Simulation summary

intermetallic Ti<sub>2</sub>CoNi (space group Amm2) was studied in DFT-PBEsol (remark: doubtful: the cell and its end members may not have kept one structure), where its alloy formation enthalpy from the Cmcm parent compounds TiCo and TiNi equals 11.89 meV per atom.

intermetallic Y<sub>8</sub>CoAg<sub>2</sub> (space group C2/m) was studied in MS-B86bl, where its N(E) within ~0.4 eV of E<sub>F</sub> equals 0.925 states/eV per atom.

As substituting for Sn (site 5 of 6) in Sn3Ge3Si (space group Cm) (1 in 18) was studied in r²SCAN+SOC (remark: doubtful: it includes the strain energy of another functional's geometry), where its ΔE<sub>sub</sub> equals 0.55 eV.

Within r²SCAN+D3(BJ), Rb<sub>2</sub>TcBr<sub>2</sub>I<sub>4</sub>(110) (space group C2/m) (12.3 Å film) is found to have a N(E) within ~0.2 eV of E<sub>F</sub> of 1.336 states/eV per atom.

Within DFT-PBEsol, a (001) film of Fe4Al3 (about 10 Å thick ({100} on the underlying cubic axes), with In for the outermost Al) is found to have a N(E) within ~0.2 eV of E<sub>F</sub> of 0.737 states/eV per atom, a spin polarisation in the vicinity of the Fermi level of -29.02 % and a largest local magnetic moment (spin contribution) of 2.312 μB.

A neutral Si vacancy (site 2 of 3) in Ti2VSi3 (space group Amm2) (36-atom cell, from the pure elements) was studied in r²SCAN+D3(BJ)-ATM, where its formation energy equals 2.14 eV.

The (001) surface of NaCuF3 (space group Pnma) (8.1 Å film) was studied in SOGGA (remark: doubtful), where its WF equals 5.65 eV.

A neutral S-on-Te antisite (site 1 of 2) in Cd2STe (space group Cm) (32-atom cell) was studied in DFT (r2SCAN), where its mean radial displacement of the defect's first coordination shell (positive outward) equals -0.199 Å and its largest host-atom relaxation distance equals 0.267 Å.